{"formula": "a shorted capacitor of polar (Pca21) Hf0.5Zr0.5O2 (111) between Pt(111) electrodes", "case": "6 cation planes thick, ordered alloy, fcc Pt strained to fit the film, abrupt single-domain model, polarization counted from cubic fluorite, with W in place of all the outermost cations and 1 O added for each outermost cation at its top interface, polarized away from the top interface", "xc": "r2SCAN+rVV10", "remark": "not checked against measurements; the film became distorted at an interface", "mean bulk cation–anion polar displacement along the out-of-plane direction [Å]": 0.17}
{"formula": "a shorted capacitor of wurtzite Al0.67Sc0.33N (0001) between Ti-ended TiN(111) electrodes", "case": "8 cation planes thick, ordered alloy with zigzag chains of the rarer cation, rock-salt TiN strained to fit the film, abrupt single-domain model, with Ta in place of the metal of the electrode's first plane at its top interface, polarized toward the top interface", "xc": "r2SCAN+rVV10", "remark": "not checked against measurements", "mean bulk cation–anion polar displacement along the out-of-plane direction [Å]": 0.50}
{"formula": "a shorted capacitor of wurtzite Al0.86B0.14N (0001) between N-ended MoN(0001) electrodes", "case": "8 cation planes thick, ordered alloy with zigzag chains of the rarer cation, NiAs-type MoN strained to fit the film, abrupt single-domain model", "xc": "r2SCAN+rVV10", "remark": "not checked against measurements", "mean bulk cation–anion polar displacement along the out-of-plane direction [Å]": 0.56}
{"formula": "wurtzite Al0.86B0.14N(0001) capacitor with short-circuited Al(111) electrodes", "case": "8 cation planes thick, ordered alloy with zigzag chains of the rarer cation, fcc Al strained to fit the film, abrupt single-domain model", "xc": "r2SCAN+rVV10", "remark": "not checked against measurements", "mean bulk cation–anion polar displacement along the out-of-plane direction [Å]": 0.56}